Compound; Space group; System; Method; Remark; Result
MoN; Pnma; interstitial C, C takes a site of N and pushes that atom out, under 1 bar each of CH4 and H2, if no compound forms; DFT (r2SCAN); "not checked against measurements; the defect's cell may have distorted, which slightly raises its energy"; "log10 of the solubility in C atoms per host atom (100 °C) -52.1; log10 of the solubility in C atoms per host atom (400 °C) -26.4; log10 of the solubility in C atoms per host atom (800 °C) -14.3"
CoTi; Pm-3m; interstitial C, under 1 bar each of CH4 and H2, if no compound forms; RPBE on rescaled r2SCAN geometries; "not checked against measurements; run without spin, though r2SCAN and PBEsol would make the crystal ferromagnetic; beyond the dilute limit, so only a formal value"; "log10 of the solubility in C atoms per host atom (100 °C) 2.2; log10 of the solubility in C atoms per host atom (400 °C) 3.6; log10 of the solubility in C atoms per host atom (800 °C) 4.4"
Zr; P63/mmc, #194; C–vacancy complex, equilibrated vacancies, P_CH4 = P_H2 = 1 bar, provided no compound phase forms; r2SCAN+rVV10 on rescaled r2SCAN geometries; "not checked against measurements; a site further from the vacancy may bind it more"; "log10 of the solubility in C atoms per host atom (100 °C) -11.6; log10 of the solubility in C atoms per host atom (400 °C) -3.7"
WSi2; I4/mmm; interstitial C, under 1 bar each of CH4 and H2, if no compound forms; PBEsol on rescaled r2SCAN geometries; not checked against measurements; "log10 of the solubility in C atoms per host atom (100 °C) -67.2; log10 of the solubility in C atoms per host atom (400 °C) -34.8; log10 of the solubility in C atoms per host atom (800 °C) -19.5"